Calculated properties

Within GGA-PBEsol, the (110) surface of tetragonal AuCu4 (I4/mmm, tetragonal) (7.7 Å thin film) is found to have a mean density of states in a window of roughly ±0.2 eV centred on EF of 0.312 states/eV per atom.
Within r²SCAN, the (100) surface of monoclinic Co3PtPd2 (C2/m, monoclinic) (16.4 Å thin film) is found to have a mean density of states in a window of roughly ±0.2 eV centred on EF of 0.886 states/eV per atom, an electron spin polarization in an energy window around EF of -70.39 % and a highest spin moment of any atom of 2.196 Bohr magnetons.
Within GGA-PBEsol, a (0001)-cut slab of AuCu2Sn4 (~9 Å thick, indexed on the ordered crystal's axes, outermost Sn replaced by Bi) is found to have a mean density of states in a window of roughly ±0.2 eV centred on EF of 0.490 states/eV per atom.
The (110) surface of tetragonal Y2ScCu3 (P4/mmm, tetragonal) (9.5 Å thin film) was studied in HISS, where its mean density of states in a window of roughly ±0.2 eV centred on EF equals 0.699 states/eV per atom.
The (100) surface of monoclinic Ta4WC5 (C2/m, monoclinic) (9.0 Å thin film) was studied in HSE, where its mean density of states in a window of roughly ±0.2 eV centred on EF equals 0.295 states/eV per atom.
The (110) surface of orthorhombic In5AlAs3Sb3 (Amm2, orthorhombic) (8.2 Å thin film) was studied in DFT-LDA, where its mean density of states in a window of roughly ±0.2 eV centred on EF equals 0.320 states/eV per atom.
Within GGA-PBEsol, the (101) surface of Ti6CSb2 (Fm-3m) (9.6 Å film) is found to have a mean density of states in a window of roughly ±0.2 eV centred on EF of 1.180 states/eV per atom.
Within GGA-PBEsol, the (010) surface of triclinic Ta10Nb3 (P-1, triclinic) (5.4 Å thin film) is found to have a mean density of states in a window of roughly ±0.2 eV centred on EF of 1.568 states/eV per atom.